Calculated properties

Crystal	System	Theory	Remark	Result
Hf at the Σ11 (113)[1-10] symmetric tilt grain boundary in fcc Ir	one solute atom per 0.86 nm²	PBEsol	only its sign in r2SCAN was checked against measurements	effect of solute on work of separation, per solute atom, Rice-Wang (positive = cohesion-enhancing, negative = embrittling), without solute rearrangement to other surface sites -0.12 eV
Ni at the coincidence interface of Rh(111) with N-terminated WC-type TaN(0001)	one solute atom per 1.00 nm², matched at 16:13 surface cells, rotated by 13.9°, TaN strained by 1.5% and 1.5%	r2SCAN	this method missed its lab check; an idealized interface, with no sites tried inside the TaN; the host has moments that may be an artifact; the fracture surfaces are metastable	solute-induced change in the work of separation per solute atom in the Rice-Wang model, solute on the TaN side after fracture (negative = embrittling) 0.36 eV; solute-induced change in the work of separation per unit area, with the solute left on the TaN fracture surface 0.06 J/m²
Cu substituting for Si at the coincidence interface of Pnma NiSi(010) with Ta-terminated WC-type TaN(0001)	one impurity atom per 1.42 nm², near-coincidence match of 5:19 surface cells, in-plane rotation 7.4°, misfit accommodated by straining TaN 3.5% and -3%	PBEsol	the same calculation in r2SCAN missed its lab check; an idealized interface, with no sites tried inside the TaN; the conductor would break within itself first	solute-induced change in the work of separation per solute atom in the Rice-Wang model, solute on the TaN side after fracture (negative = embrittling) 0.45 eV
interfacial Ni at coincident Cu(001)/TiN(001)	one impurity atom per 0.83 nm², near-coincidence match of 13:9 surface cells, in-plane rotation 33.7°, misfit accommodated by straining TiN 1.5% and 1.5%	r2SCAN	this method missed its lab check; an idealized interface, with no sites tried inside the TiN	solute-induced change in the work of separation per solute atom in the Rice-Wang model, solute on the TiN side after fracture (negative = embrittling) 1.78 eV; solute-induced change in the work of separation per unit area, with the solute left on the TiN fracture surface 0.34 J/m²
hydrogen at the coincidence-lattice interface of molybdenum (110) with the (0001) face of β-phase Si3N4	one impurity atom per 1.05 nm², near-coincidence match of 15:2 surface cells, in-plane rotation 19.5°, misfit accommodated by straining Si3N4 3.6% and 1.5%	RPBE	the same calculation in r2SCAN missed its lab check; an idealized interface, with no sites tried inside the Si3N4; the fracture surfaces are metastable; the parted face has a broken bond, near which the guest sits; includes a transfer of charge that parted faces wouldn't have	solute-induced change in the work of separation per solute atom in the Rice-Wang model, solute on the Si3N4 side after fracture (negative = embrittling) -1.21 eV
Ti solute at the Ir(111)∥BLG coincidence-lattice interface	1 solute per 0.83 nm², 13:16 surface-cell coincidence, twist 13.9°, graphene strain -0.5% and -0.5%	rev-vdW-DF2	the same calculation in r2SCAN missed its lab check; an idealized interface, with no sites tried inside the graphene	Rice-Wang strengthening potency per solute atom for solute remaining on graphene after fracture (negative for an embrittler) 6.73 eV
Au-doped Σ17(410)[001] symmetric tilt grain boundary in fcc Cu	1 solute atom per 0.79 nm²	RPBE	only its sign in r2SCAN was checked against measurements	effect of solute on work of separation, per solute atom, Rice-Wang (positive = cohesion-enhancing, negative = embrittling), without solute rearrangement to other surface sites 0.09 eV
germanium at the Σ3 (111)[1-10] symmetric tilt grain boundary in fcc rhodium	1 solute atom per 0.75 nm²	RPBE	only its sign in r2SCAN was checked against measurements	solute-induced change in the work of separation per solute atom in the Rice-Wang model, lowest-energy site on either fracture surface (negative = embrittling) -0.78 eV
La impurity at the Σ9 (114)[1-10] symmetric tilt grain boundary in body-centered cubic Mo	1 solute atom per 0.84 nm²	r2SCAN	only its sign was checked against measurements	solute-induced change in the work of separation per solute atom in the Rice-Wang model, lowest-energy site on either fracture surface (negative = embrittling) -2.11 eV; change in work of separation per unit area (solute at its most stable site on either fracture surface) -0.40 J/m²
C54 TiSi2(001)/TaN(0001) (WC type, Ta-terminated) coincidence interface with Al at a substitutional Si site	1 solute atom/1.38 nm², supercell matching 7:19 surface cells, rotation θ = 4.2°, ε(TaN) = -1.2%, -1.8%, with a < b < c	PBEsol	the same calculation in r2SCAN missed its lab check; an idealized interface, with no sites tried inside the TaN; the conductor would break within itself first	solute-induced change in the work of separation per solute atom in the Rice-Wang model, solute on the TaN side after fracture (negative = embrittling) 0.43 eV
S at the W Σ3 (112) symmetric tilt GB with [1-10] tilt axis (bcc)	1 solute atom per 0.74 nm²	RPBE	only its sign in r2SCAN was checked against measurements	solute-induced change in the work of separation per solute atom in the Rice-Wang model, lowest-energy site on either fracture surface (negative = embrittling) -4.66 eV
Ni at the Mo(110)/TaN(0001) coincidence interface with N-terminated WC-type TaN	one impurity atom per 1.05 nm², near-coincidence match of 15:14 surface cells, in-plane rotation 0.4°, misfit accommodated by straining TaN 1.4% and -0.7%	RPBE	the same calculation in r2SCAN missed its lab check; an idealized interface, with no sites tried inside the TaN; the fracture surfaces are metastable	solute-induced change in the work of separation per solute atom in the Rice-Wang model, solute on the TaN side after fracture (negative = embrittling) -0.07 eV
Mn substituting for Sc at the coincidence interface of Al3Sc(111) with Ti(0001)	one solute atom per 0.87 nm², matched at 1:4 surface cells, rotated by 0°, Ti strained by -1.6% and -1.6%	PBEsol	the same calculation in r2SCAN missed its lab check; an idealized interface, with no sites tried inside the Ti; the conductor would break within itself first	free-surface minus interface segregation energy per solute atom (Rice-Wang, negative = embrittling), with the solute on the Ti fracture surface 2.45 eV
hcp-Ru STGB (20-21)[1-210] with Ni solute	1 solute atom per 0.72 nm²	PBEsol	only its sign in r2SCAN was checked against measurements	solute-induced change in the work of separation per solute atom in the Rice-Wang model, lowest-energy site on either fracture surface (negative = embrittling) -0.36 eV
Ta on the Ni sublattice at the Σ9 (221)[1-10] symmetric tilt GB of CsCl-ordered NiAl	1 solute atom per 0.74 nm²	PBEsol	not checked against measurements; may depend strongly on the coverage; the cut leaves faces that lie above the crystal's plain ones	solute-induced change in the work of separation per solute atom in the Rice-Wang model, lowest-energy site on either fracture surface (negative = embrittling) -0.81 eV
Rh(111)/bcc Ta(110) CSL heterointerface containing Co	areal solute density 1/0.75 nm⁻², commensurate 6:5 surface cells, θ = 19.5°, ε(Ta) = -0.4%, -2.4%	r2SCAN	this method missed its lab check; an idealized interface, with no sites tried inside the Ta; the host has moments that may be an artifact; the conductor would break within itself first	free-surface minus interface segregation energy per solute atom (Rice-Wang, negative = embrittling), with the solute on the Ta fracture surface 0.08 eV; change in work of separation per area for cleavage that leaves the solute on tantalum 0.02 J/m²
B substituting for Si at the metastable form of the coincidence interface of Si-terminated NiSi2(111) with N-terminated TiN(111)	one impurity atom per 0.88 nm², near-coincidence match of 7:12 surface cells, in-plane rotation 10.9°, misfit accommodated by straining TiN -2.8% and -2.8%	PBEsol	the same calculation in r2SCAN missed its lab check; an idealized interface, with no sites tried inside the TiN; the clean interface may be only metastable; the fracture surfaces are metastable; the conductor would break within itself first	solute-induced change in the work of separation per solute atom in the Rice-Wang model, solute on the TiN side after fracture (negative = embrittling) -1.24 eV
Mn substituting for Si at the coincidence interface of tetragonal MoSi2(110) with N-terminated TiN(111)	one solute atom per 0.71 nm², matched at 4:9 surface cells, rotated by 0.1°, TiN strained by 0.9% and 0.6%	r2SCAN	this method missed its lab check; an idealized interface, with no sites tried inside the TiN; the host has moments that may be an artifact; the fracture surfaces are metastable	solute-induced change in the work of separation per solute atom in the Rice-Wang model, solute on the MoSi2 side after fracture (negative = embrittling) 0.10 eV; solute-induced change in the work of separation per unit area, with the solute left on the MoSi2 fracture surface 0.02 J/m²
Sb substituting for Si at the (103)[010] symmetric tilt grain boundary in C11b MoSi2	one solute atom per 0.99 nm²	r2SCAN	not checked against measurements	effect of solute on work of separation, per solute atom, Rice-Wang (positive = cohesion-enhancing, negative = embrittling), without solute rearrangement to other surface sites -2.26 eV; ΔW_sep per unit area, no solute redistribution after cleavage -0.37 J/m²; E(solute at its as-cleaved free-surface site) − E(solute substituted in bulk MoSi2) -2.31 eV
W replacing Si at the bcc Ta(110)/C54 TiSi2(001) coincidence interface	1 solute atom per 1.18 nm², 6:15 surface cell match, 10.7° rotation, Ta strained by 1.6% and 0.2%, a < b < c setting	PBEsol	the same calculation in r2SCAN missed its lab check; an idealized interface, with no sites tried inside the Ta; the conductor would break within itself first	free-surface minus interface segregation energy per solute atom (Rice-Wang, negative = embrittling), with the solute on the Ta fracture surface 2.51 eV
Ir(111)/bcc Ta(110) CSL heterointerface containing Ti	areal solute density 1/0.77 nm⁻², commensurate 6:5 surface cells, θ = 19.5°, ε(Ta) = 0.8%, -1.3%	r2SCAN	this method missed its lab check; an idealized interface, with no sites tried inside the Ta; the conductor would break within itself first	free-surface minus interface segregation energy per solute atom (Rice-Wang, negative = embrittling), with the solute on the Ta fracture surface 3.17 eV; change in work of separation per area for cleavage that leaves the solute on tantalum 0.66 J/m²
S substituting for Si at the coincidence interface of Si-terminated NiSi2(111) with Ta-terminated WC-type TaN(0001)	one solute atom per 0.88 nm², matched at 7:12 surface cells, rotated by 10.9°, TaN strained by -1% and -1%	RPBE	the same calculation in r2SCAN missed its lab check; an idealized interface, with no sites tried inside the TaN; the conductor would break within itself first	solute-induced change in the work of separation per solute atom in the Rice-Wang model, solute on the NiSi2 side after fracture (negative = embrittling) -0.15 eV
O at the coincidence interface of Cu(111) with two sheets of 2H-MoS2	one impurity atom per 1.04 nm², near-coincidence match of 19:12 surface cells, in-plane rotation 6.6°, misfit accommodated by straining MoS2 -0.2% and -0.2%	r2SCAN+rVV10	the same calculation in r2SCAN missed its lab check; an idealized interface, with no sites tried inside the MoS2	free-surface minus interface segregation energy per solute atom (Rice-Wang, negative = embrittling), with the solute on the Cu fracture surface -1.04 eV; change in work of separation per area for cleavage that leaves the solute on copper -0.16 J/m²
Mg substituting for Cu at the coincidence interface of Al-terminated θ-CuAl2(001) with two sheets of graphene	one solute atom per 1.08 nm², matched at 3:20 surface cells, rotated by 15°, graphene strained by 3.5% and -0.4%	RPBE+D4	the same calculation in r2SCAN missed its lab check; an idealized interface, with no sites tried inside the graphene; its dispersion energy is unsure; its electronic state is unsure; a lower, rearranged form isn't counted; may depend strongly on the coverage; a lower, rearranged form on a fracture surface isn't counted	solute-induced change in the work of separation per solute atom in the Rice-Wang model, solute on the CuAl2 side after fracture (negative = embrittling) -0.20 eV
Cu at the coincidence interface of Ru(0001) with β-Si3N4(0001)	one impurity atom per 1.58 nm², near-coincidence match of 25:3 surface cells, in-plane rotation 30°, misfit accommodated by straining Si3N4 2.6% and 2.6%	r2SCAN	this method missed its lab check; an idealized interface, with no sites tried inside the Si3N4; the fracture surfaces are metastable; includes a transfer of charge that parted faces wouldn't have	solute-induced change in the work of separation per solute atom in the Rice-Wang model, solute on the Si3N4 side after fracture (negative = embrittling) 0.51 eV; solute-induced change in the work of separation per unit area, with the solute left on the Si3N4 fracture surface 0.05 J/m²
V at the coincidence interface of Cu(111) with N-terminated WC-type TaN(0001)	one solute atom per 0.66 nm², matched at 4:3 surface cells, rotated by 30°, TaN strained by -0.6% and -0.6%	RPBE	the same calculation in r2SCAN missed its lab check; an idealized interface, with no sites tried inside the TaN; the two sides sheared, so it depends on the coverage; the fracture surfaces are metastable	solute-induced change in the work of separation per solute atom in the Rice-Wang model, solute on the TaN side after fracture (negative = embrittling) -0.31 eV
Cu at the coincidence interface of Ir(111) with TiN(001)	one solute atom per 1.02 nm², matched at 16:11 surface cells, rotated by 4.3°, TiN strained by 3.6% and 0.3%	PBEsol	the same calculation in r2SCAN missed its lab check; an idealized interface, with no sites tried inside the TiN	free-surface minus interface segregation energy per solute atom (Rice-Wang, negative = embrittling), with the solute on the Ir fracture surface 0.01 eV
Mg replacing Co at the coincident-site interface formed by Si-terminated CoSi2(111) and Ru(0001)	areal solute density 1/0.86 nm⁻², commensurate 7:13 surface cells, θ = 5.2°, ε(Ru) = 2%, 2%	PBEsol	the same calculation in r2SCAN missed its lab check; an idealized interface, with no sites tried inside the Ru; the conductor would break within itself first	free-surface minus interface segregation energy per solute atom (Rice-Wang, negative = embrittling), with the solute on the Ru fracture surface -0.32 eV
Ag substituting for Al at the Σ3 (111)[1-10] symmetric tilt grain boundary in CsCl-type RhAl	one solute atom per 0.61 nm²	PBEsol	not checked against measurements; the fracture surfaces are metastable	solute-induced change in the work of separation per solute atom in the Rice-Wang model, lowest-energy site on either fracture surface (negative = embrittling) -0.25 eV
As_Si at the coincidence interface of tetragonal MoSi2(110) with wurtzite AlN(000-1) terminated by N	one impurity atom per 0.71 nm², near-coincidence match of 4:9 surface cells, in-plane rotation 0.1°, misfit accommodated by straining AlN -2.8% and -3.1%	RPBE	the same calculation in r2SCAN missed its lab check; an idealized interface, with no sites tried inside the AlN; the conductor would break within itself first; the fracture surfaces are metastable	solute-induced change in the work of separation per solute atom in the Rice-Wang model, solute on the MoSi2 side after fracture (negative = embrittling) -1.22 eV
Zr at a Hf site in the (100) twin boundary of the monoclinic HfO2 polymorph	q = 0, 1 solute atom per 1.10 nm²	PBEsol	not checked against measurements	solute-induced change in the work of separation per solute atom in the Rice-Wang model, lowest-energy site on either fracture surface (negative = embrittling) -0.16 eV
substitutional Mo on the Al site at the Σ3 (112)[1-10] symmetric tilt grain boundary of CsCl-type IrAl	1 solute atom per 0.88 nm²	RPBE	not checked against measurements	effect of solute on work of separation, per solute atom, Rice-Wang (positive = cohesion-enhancing, negative = embrittling), without solute rearrangement to other surface sites 0.21 eV